{"formula": "gaseous RuF4⁻", "case": "quartet, anion of: ruthenium tetrafluoride", "xc": "ωB97X-D3(BJ)", "zero-point energy [eV]": 0.209, "lowest harmonic wavenumber [cm-1]": 98, "highest harmonic wavenumber [cm-1]": 614}
{"formula": "gaseous SiH2(NH2)2", "case": "name: diaminosilane", "xc": "ωB97X-D3(BJ)", "zero-point energy [eV]": 1.892}
{"formula": "gaseous BH(NH2)⁻", "case": "singlet, anion of: amidohydridoboron", "xc": "ωB97X-D3(BJ)", "remark": "more diffuse functions might bind the anion more; the ion is at best metastable", "zero-point energy [eV]": 0.955, "lowest harmonic wavenumber [cm-1]": 488, "highest harmonic wavenumber [cm-1]": 3686}
{"formula": "gaseous Sb(OMe)3", "case": "name: trimethoxoantimony", "xc": "ωB97X-D3(BJ)", "zero-point energy [eV]": 3.430}